compound & symmetry & case & theory & result \\
\hline
TaAl & Pm-3m & - & DFT-PBE & density of states within about 0.2 eV of the Fermi level 0.986 states/eV per atom; mean Fermi velocity 4.268 10⁵ m/s; energy relative to the CuPt type structure 157.0 meV/atom \\
BAl$_{3}$Sb$_{4}$ & Pmm2 & - & optB88-vdW & density of states within about 0.2 eV of the Fermi level 0.294 states/eV per atom \\
GaGe & P6$_{3}$/mmc & with the lattice vectors of SnGe & DFT (r2SCAN) & density of states within about 0.2 eV of the Fermi level 0.576 states/eV per atom; mean Fermi velocity 9.542 10⁵ m/s \\
NbZr2O6 & Immm & at 4 GPa & DFT-PBE & density of states within about 0.2 eV of the Fermi level 0.612 states/eV per atom \\
Ti$_{4}$CN$_{3}$ & Cmmm & - & DFT (LDA) & density of states within about 0.2 eV of the Fermi level 0.375 states/eV per atom \\
PtPdGe2 & P21/m & -1.5% uniaxial strain along [010] & DFT-PBEsol & density of states within about 0.2 eV of the Fermi level 0.258 states/eV per atom; energy relative to the unstrained cell 1.066 meV/atom; uniaxial stress, positive in tension -1.378 GPa \\
Li$_{2}$AuAgCd$_{4}$ & R3m & - & DFT-PBE & density of states within about 0.2 eV of the Fermi level 0.291 states/eV per atom \\
ω-titanium & - & ε_[11$\bar{2}$0] = -0.5%, uniaxial & WC & density of states within about 0.2 eV of the Fermi level 0.992 states/eV per atom; mean Fermi velocity 2.227 10⁵ m/s \\
Ag$_{3}$Cu$_{2}$NiSn$_{2}$ & Pmm2 & under biaxial strain of -2.25% in the (001) plane & DFT (r2SCAN) & density of states within about 0.2 eV of the Fermi level 0.328 states/eV per atom; energy relative to the unstrained cell 6.706 meV/atom; mean in-plane stress, positive in tension -2.691 GPa \\
gallium(III) antimonide & I$\bar{4}$m2 & - & LAK & density of states within about 0.2 eV of the Fermi level 0.391 states/eV per atom; mean Fermi velocity 11.98 10⁵ m/s \\
WSiC2 & P63mc & -3% uniaxial strain along [11-20] & optB88-vdW & density of states within about 0.2 eV of the Fermi level 0.371 states/eV per atom \\
alpha-zirconium & - & - & DFT-PBE & density of states within about 0.2 eV of the Fermi level 1.020 states/eV per atom \\